DFT results

Rb2MnF4 (space group I4/mmm) | HSE06 | largest atomic spin magnetic moment: 4.644 Bohr magnetons
barium zinc oxide (space group P3_121, no. 152) | HSE06 | calculated E_g (direct): 3.978 eV
ordered In0.4Ga0.6Sb (space group Cm, no. 8) | HSE06 | calculated E_g (direct): 0.470 eV [experiment: In0.4Ga0.6Sb (alloy, F-43m): band gap = 0.4 eV (polycrystal, 300 K, electrical and optical)]
HgZn2Te3 (space group Cm, no. 8), Cm order | PET-OMat-S (machine-learned potential) | volume: 31.9 A^3/atom
AgSb2Br12 (space group P-1, no. 2), +1.2% biaxial strain in the (001) plane | r²SCAN+D3(BJ) | cell parameter a: 6.840 Å | cell length b: 7.124 Å | lattice constant c: 11.16 Å | ρ_calc: 4.673 g/cm3 | mean nearest-neighbour distance: 2.566 Å | minimum first-shell coordination distance d_min of Br: 2.512 Å
ScGeBiTe4, 2D form, +1.5% biaxial strain in its plane | MACE-MPA-0 (machine-learned potential) | elastic strain energy: 2.653 meV atom⁻¹ | mean in-plane 2D stress (positive = tensile): 1.223 N/m
Y2Sc2InN5 (space group C2, no. 5) | WC | hole effective mass (harmonic mean over directions): 0.441 m0
NiTa2H12 (space group P-1, no. 2) | r²SCAN (remark: doubtful: it includes the strain energy of another functional's geometry) | enthalpy of formation: 0.14 eV per atom